- Mg₄Pt₃Hg in P4/mmm: r2SCAN-L (remark: doubtful: it includes the strain energy of another functional's geometry) ΔHf -0.66 eV atom⁻¹
- Cs₂FeF₆ in P3̄m1, spins alternating (10-11) planes: HSE12s net magnetization 0.00 μ_B/atom